Computed values

We ran HSE06 on scandium-site strontium (SrSc) in cubic scandium sesquioxide (Wyckoff site 8a, coordination number 6 with O ligands, mean distance 2.12 Å, each chemical potential equal to the energy per atom of the pure element) (remark: a hybrid suits this metal reservoir poorly; not checked against measurements) and found that its formation energy with Fermi level at valence band top (charge +1) is 4.87 eV. We ran r2SCAN with HSE06 band edges on zinc-site carbon (CZn) in cubic zinc monosulfide (dopant-favourable growth limit, (Δμ_C, Δμ_Zn) = (0, -1.97) eV with respect to the elements) (remark: the defect may not keep this charge in a larger cell; an unsure finite-size correction; not checked against measurements) and found that its formation energy with Fermi level at valence band top (charge -3) is 14.52 eV. We ran r2SCAN with HSE06 band edges on potassium in an interstitial position (K<sub>i</sub>) in monoclinic yttrium aluminum nitride YAl<sub>3</sub>N<sub>4</sub> (No. 8) (ordered alloy, under the most favorable growth conditions for the defect, Δμ_K = 0 eV relative to the elemental phase) (remark: a lower state may be missing; not converged with the cell's size; not checked against measurements) and found that its formation energy with Fermi level at valence band top (charge +1) is 1.12 eV and its formation energy with Fermi level in mid gap is 2.98 eV. We ran r2SCAN+rVV10 with HSE06 band edges on hydrogen in an interstitial position (H<sub>i</sub>) in tetragonal Al<sub>2</sub>SbAs (No. 115) (ordered alloy, under the most favorable growth conditions for the defect, Δμ_H = -0.71 eV relative to the elemental phase) (remark: a lower state may be missing; not checked against measurements) and found that its formation energy with Fermi level at valence band top (charge +1) is 1.29 eV, its formation energy with Fermi level at valence band top (charge -1) is 2.47 eV and its formation energy with Fermi level in mid gap is 1.81 eV. We ran r2SCAN with HSE06 band edges + a polaron self-interaction correction on aluminum-site calcium (CaAl) in rhombohedral lanthanum aluminium oxide (dopant-favourable growth limit, (Δμ_Ca, Δμ_Al) = (-5.31, -7.22) eV with respect to the elements) (remark: not checked against measurements) and found that its formation energy with Fermi level at valence band top (charge 0) is 3.67 eV. We ran r2SCAN with HSE06 band edges on silver in an interstitial position (Ag<sub>i</sub>) in YAG (yttrium aluminium garnet) (No. 230) (growth conditions chosen to minimise the dopant's formation energy, Ag chemical potential 0 eV referenced to the element) (remark: a lower state may be missing; an unsure finite-size correction; not checked against measurements) and found that its formation energy with Fermi level at valence band top (charge +3) is -0.04 eV. When silicon-site platinum (PtSi) in orthorhombic silicon carbodiimide nitride (Si<sub>2</sub>CN<sub>4</sub>) (No. 41) (Δμ<sub>i</sub> = 0 for all elements, relative to the elemental phases) is calculated with HSE06 (remark: a hybrid suits this metal reservoir poorly; not checked against measurements), the formation energy with Fermi level at valence band top (charge -3) is 18.25 eV and the formation energy with Fermi level at valence band top (charge -4) is 23.56 eV. When tantalum-site beryllium (BeTa) in anosovite-type tritantalum pentanitride (site 8f (6 N, ⟨d⟩ = 2.09 Å), Δμ(Be) = -1.34 eV, Δμ(Ta) = -1.68 eV) is calculated with r2SCAN with HSE06 band edges (remark: not checked against measurements), the formation energy with Fermi level at valence band top (charge +1) is 3.39 eV, the formation energy with Fermi level at valence band top (charge 0) is 4.86 eV, the formation energy with Fermi level at valence band top (charge -1) is 6.21 eV, the formation energy with Fermi level at valence band top (charge -3) is 8.18 eV and the formation energy with Fermi level in mid gap is 4.53 eV. We ran r2SCAN+rVV10 with HSE06 band edges on interstitial Al in rock-salt PbSe (Fm-3m) (with chemical potentials relative to the elements of 0 eV for Al) (remark: a lower state may be missing; not checked against measurements) and found that its formation energy with Fermi level at valence band top (charge +3) is -0.88 eV and its formation energy with Fermi level in mid gap is 0.20 eV. We ran r2SCAN with HSE06 band edges + a hydrogenic model with r2SCAN's band mass on arsenic-site carbon (CAs) in cubic Al<sub>8</sub>SbAs<sub>7</sub> (No. 216) (ordered alloy, Wyckoff 24g, coordinated by 4 Al at an average distance of 2.47 Å, most favourable growth limit, chemical potentials relative to the elemental phases of 0 eV (C) and -0.86 eV (As)) (remark: not checked against measurements) and found that its formation energy with Fermi level at valence band top (charge 0) is 2.00 eV. When zinc-site rhodium (RhZn) in cubic magnesium zinc selenide MgZn<sub>7</sub>Se<sub>8</sub> (No. 216) (ordered alloy, Wyckoff position 4b coordinated by 4 Se atoms at 2.47 Å on average, in the growth limit that minimizes the defect formation energy, with Rh and Zn chemical potentials of -0.02 and -0.85 eV referenced to the pure elements) is calculated with r2SCAN with HSE06 band edges (remark: not checked against measurements), the formation energy with Fermi level at valence band top (charge +2) is 0.88 eV, the formation energy with Fermi level at valence band top (charge +1) is 1.03 eV, the formation energy with Fermi level at valence band top (charge 0) is 1.58 eV, the formation energy with Fermi level at valence band top (charge -1) is 3.64 eV, the formation energy with Fermi level at valence band top (charge -2) is 6.88 eV and the formation energy with Fermi level in mid gap is 1.58 eV. When oxygen-site selenium (SeO) in argutite (germanium(IV) oxide) (dopant-favourable growth limit, (Δμ_Se, Δμ_O) = (-0.47, -2.73) eV with respect to the elements) is calculated with r2SCAN with HSE06 band edges (remark: not checked against measurements), the formation energy with Fermi level at valence band top (charge +1) is 3.55 eV and the formation energy with Fermi level at valence band top (charge 0) is 5.42 eV. We ran r2SCAN with HSE06 band edges on argon in an interstitial position (Ar<sub>i</sub>) in α-gallium sesquioxide (No. 167) (growth conditions chosen to minimise the dopant's formation energy, Ar chemical potential 0 eV referenced to the element) (remark: a lower state may be missing; the guest may have taken a host atom's site; an unsure finite-size correction; not checked against measurements) and found that its formation energy with Fermi level at valence band top (charge +4) is 2.65 eV. When Si on Ga's site in GaAl3P4 (P-43m) (an ordered alloy, in the growth that favours it most, with chemical potentials relative to the elements of -0.25 eV for Si and -0.94 eV for Ga) is calculated with r2SCAN with HSE06 band edges + a hydrogenic model with r2SCAN's band mass (remark: not checked against measurements), the formation energy with Fermi level at valence band top (charge 0) is 0.98 eV. When ruthenium in an interstitial position (Ru<sub>i</sub>) in monoclinic diarsenic triselenide (growth conditions chosen to minimise the dopant's formation energy, Ru chemical potential -1.39 eV referenced to the element) is calculated with r2SCAN+rVV10 with HSE06 band edges (remark: a lower state may be missing; not checked against measurements), the formation energy with Fermi level at valence band top (charge -3) is 7.48 eV and the formation energy with Fermi level at valence band top (charge -4) is 9.44 eV. We ran r2SCAN with HSE06 band edges on interstitial N in luzonite Ga3AlAs4 (P-43m) (an ordered alloy, in the growth that favours it most, with chemical potentials relative to the elements of -2.01 eV for N) (remark: a lower state may be missing; the defect may not keep this charge in a larger cell; not checked against measurements) and found that its formation energy with Fermi level at valence band top (charge +3) is 5.22 eV and its formation energy with Fermi level at valence band top (charge +2) is 4.40 eV.